Calculated properties

monoclinic ZrO2 (P21/c), Hf on Zr's site next to Ta on Zr's site, charge 0, spin 1/2, about C1 symmetry, nucleus: O with 3 Zr at 2.17 to 2.25 Å and 1 Ta at 2.23 Å, 2.23 Å from the atom with the most spin; r²SCAN on HSE06 geometries (remark: in a test radical the isotropic part was over 25% off the all-electron value); ¹⁷O isotropic hyperfine coupling constant: 0.27 MHz; ¹⁷O dipolar hyperfine coupling T (A∥ = a_iso + 2T): -1.52 MHz
rutile TiO2 (P42/mnm), Ir on Ti's site, charge +2, spin 3/2, about D2h symmetry, nucleus: O with 3 Ti at 1.93 to 2.00 Å, 3.5 Å from the atom with the most spin, mean of 4 alike; DD-PBE0 on HSE06 geometries; ¹⁷O isotropic hyperfine coupling constant: -0.26 MHz; ¹⁷O dipolar hyperfine coupling T (A∥ = a_iso + 2T): -0.62 MHz; site spin magnetisation (Voronoi-cell integration): 0.009 electrons
corundum (Al2O3), pair made of a substitutional C impurity at the Al site and a substitutional Ca impurity at the Al site (CAl–CaAl), charge +1, spin 1/2, about C1 symmetry, nucleus: O with 2 Al at 1.80 to 1.83 Å and 1 Ca at 2.08 Å, with the most spin; PBEsol on HSE06 geometries (remark: a lower, rearranged state exists); ¹⁷O isotropic hyperfine coupling constant: -50.9 MHz; ¹⁷O dipolar hyperfine coupling T (A∥ = a_iso + 2T): -82.5 MHz; eQV_zz/h at the ¹⁷O nucleus: -8.92 MHz; site spin magnetisation (Voronoi-cell integration): 0.527 electrons
alpha-quartz SiO2 (No. 154), pair made of a substitutional B impurity at the Si site and a substitutional S impurity at the O site (BSi–SO), charge 0, spin 1/2, about C1 symmetry, nucleus: O with 2 Si at 1.61 Å, 3.02 Å from the atom with the most spin; DD-PBE0 on HSE06 geometries; ¹⁷O isotropic hyperfine coupling constant: -7.59 MHz; ¹⁷O dipolar hyperfine coupling T (A∥ = a_iso + 2T): -1.95 MHz; eQV_zz/h at the ¹⁷O nucleus: -5.47 MHz; site spin magnetisation (Voronoi-cell integration): 0.015 electrons